Simulation summary

At the r2SCAN level, IrMg2Li (Fm-3m) shows a mean ε2 of the transitions between bands from 800 to 2500 nm of 30.1, a mean absorption of a small sphere in water from 700 to 1350 nm of 4.3 μm² per μm³ and a mean absorption of a small sphere in water from 400 to 700 nm of 20.1 μm² per μm³. At the r2SCAN level, Li2PtGe (F-43m) shows a mean ε2 of the transitions between bands from 800 to 2500 nm of 17.2, a mean absorption of a small sphere in water from 700 to 1350 nm of 1.9 μm² per μm³ and a mean absorption of a small sphere in water from 400 to 700 nm of 46.9 μm² per μm³. At the r2SCAN level, Mo3NiB3 (Cmcm) shows a mean ε2 of the transitions between bands from 800 to 2500 nm of 47.1, a mean absorption of a small sphere in water from 700 to 1350 nm of 3.8 μm² per μm³ and a mean absorption of a small sphere in water from 400 to 700 nm of 11.7 μm² per μm³. According to r2SCAN, Rh4Hf3 (R-3) has a mean ε2 of the transitions between bands from 800 to 2500 nm of 39.7, a mean absorption of a small sphere in water from 700 to 1350 nm of 5.0 μm² per μm³ and a mean absorption of a small sphere in water from 400 to 700 nm of 12.6 μm² per μm³. At the r2SCAN level, IrRh6Mg (Fm-3m) shows a mean ε2 of the transitions between bands from 800 to 2500 nm of 77.0, a mean absorption of a small sphere in water from 700 to 1350 nm of 1.6 μm² per μm³ and a mean absorption of a small sphere in water from 400 to 700 nm of 8.9 μm² per μm³. According to r2SCAN, Pd2SrSi2 (I4/mmm) has a mean ε2 of the transitions between bands from 800 to 2500 nm of 25.8, a mean absorption of a small sphere in water from 700 to 1350 nm of 6.3 μm² per μm³ and a mean absorption of a small sphere in water from 400 to 700 nm of 33.6 μm² per μm³. At the r2SCAN level, ScSn2 (I41/amd) shows a mean ε2 of the transitions between bands from 800 to 2500 nm of 50.7, a mean absorption of a small sphere in water from 700 to 1350 nm of 4.4 μm² per μm³ and a mean absorption of a small sphere in water from 400 to 700 nm of 13.4 μm² per μm³. According to r2SCAN, ScIrSn (P-62m) has a mean ε2 of the transitions between bands from 800 to 2500 nm of 12.1, a mean absorption of a small sphere in water from 700 to 1350 nm of 6.2 μm² per μm³ and a mean absorption of a small sphere in water from 400 to 700 nm of 9.6 μm² per μm³. At the r2SCAN level, MgCu4In (F-43m) shows a mean ε2 of the transitions between bands from 800 to 2500 nm of 22.5, a mean absorption of a small sphere in water from 700 to 1350 nm of 6.2 μm² per μm³ and a mean absorption of a small sphere in water from 400 to 700 nm of 14.1 μm² per μm³. At the r2SCAN level, Nb8C7 (P4_332) shows a mean ε2 of the transitions between bands from 800 to 2500 nm of 53.7, a mean absorption of a small sphere in water from 700 to 1350 nm of 4.1 μm² per μm³ and a mean absorption of a small sphere in water from 400 to 700 nm of 17.2 μm² per μm³. At the r2SCAN level, Ni12Li2P7 (P-6) shows a mean ε2 of the transitions between bands from 800 to 2500 nm of 39.6, a mean absorption of a small sphere in water from 700 to 1350 nm of 6.2 μm² per μm³ and a mean absorption of a small sphere in water from 400 to 700 nm of 20.3 μm² per μm³. At the r2SCAN level, SnZn2Au2 (I4/mmm) shows a mean ε2 of the transitions between bands from 800 to 2500 nm of 59.1, a mean absorption of a small sphere in water from 700 to 1350 nm of 2.2 μm² per μm³ and a mean absorption of a small sphere in water from 400 to 700 nm of 10.9 μm² per μm³.